Computed values

We ran SevenNet-l3i5 (machine-learned potential) on zirconium disilicide (P21/m) and found that its compression modulus is 128 GPa. We ran r2SCAN meta-GGA on a Se-for-Br substitution (SeBr) in InSb2O4Br (P4/mmm) (1 out of 4) and found that its substitution energy is 2.2 eV. We ran DD-RSH-CAM on rubidium potassium bismuth iodide (RbK2BiI6) (R3) and found that its calculated max. energy gap near EF is 4.936 eV and its calculated energy gap between occupied and unoccupied states is 4.936 eV. We ran DFT (PBEsol) on cadmium zinc telluride (CdZn2Te3) (C2221) and found that its calculated max. energy gap near EF is 0.979 eV and its calculated energy gap between occupied and unoccupied states is 0.979 eV. We ran r2SCAN meta-GGA on a neutral vacancy on the O sublattice (VO) in actinium scandium oxide (AcScO3) (R-3c) (pure-element reservoirs, 40-atom supercell) and found that its defect formation enthalpy ΔHf is 6.8 eV. When a neutral vacancy on the Cu sublattice (VCu) in Pt4PdCu4 intermetallic (I4/mmm) (simulation box of 27 atoms) is calculated with r2SCAN+D3(BJ)-ATM+SOC, the density of states N(E) averaged over approximately EF ± 0.4 eV is 0.741 states/eV per atom. When Nb substituting for Si in hexagonal WSi2 (P6222) (1 in 18) is calculated with r2SCAN meta-GGA, the a-axis lattice constant is 4.624 angstrom, the unit-cell edge length c is 6.646 angstrom, the mean dopant–neighbour distance over the 10 closest atoms is 2.685 angstrom and the relative change in volume per atom is 2.564 %. When a neutral Mn vacancy (site 1 of 4) in Hf3NbMn8 (R3m) (36-atom cell) is calculated with DFT (PBEsol), the density of states N(E) averaged over approximately EF ± 0.4 eV is 1.264 states/eV per atom, the degree of spin polarisation around EF is 16.78 %, the total spin moment ms of the cell is 11.5 μB and the largest single-site spin moment (m_max) is 0.809 μB. We ran DFT-LDA on a (110) slab of Ti2MnFe intermetallic (Fm-3m) (8.3 Å thick) and found that its magnetic moment per atom is 0.4 μ_B/atom. When K4Li3AgTi2S8 (P1) is calculated with HSE06 hybrid DFT (remark: doubtful: it includes the strain energy of another functional's geometry), the mixing energy relative to K2Ag2TiS4 and K2Li2TiS4 in the P1 structure is 2.320 meV/atom. We ran AM05 on a neutral vacancy on the Co sublattice (VCo) in CoCuAl intermetallic (P21/m) (simulation box of 24 atoms) and found that its density of states N(E) averaged over approximately EF ± 0.4 eV is 0.791 states/eV per atom, its degree of spin polarisation around EF is -51.35 %, its total spin moment ms of the cell is 9.078 μB and its largest single-site spin moment (m_max) is 1.370 μB. We ran HSE06 hybrid DFT on a (10-10)-oriented rubidium nickel tribromide surface (P63/mmc) (12.5 Å thick) (remark: not the ground state) and found that its largest single-site spin moment (m_max) is 1.647 μB. When tin zirconium bromide (SnZrBr6) (C2/m) is calculated with r2SCAN+D3(BJ) (remark: doubtful), the direction-averaged hole mass mh (harmonic mean) is 0.434 m_0. When a neutral Sb-on-Pd antisite (site 1 of 3) in Sr2Pd4As3Sb (P-4m2) (30-atom cell) is calculated with DFT (PBEsol), the density of states N(E) averaged over approximately EF ± 0.4 eV is 0.427 states/eV per atom. When FePtCo2Mn8 intermetallic (Pm) is calculated with HSE06 hybrid DFT (remark: doubtful: the cell isn't fully relaxed), the calculated band gap is 0.0 eV. We ran r2SCAN meta-GGA on a (11-20)-oriented Zr4C2TeSe surface (P-6m2) (5.2 Å thick) and found that its density of states N(E) averaged over approximately EF ± 0.2 eV is 0.461 states/eV per atom.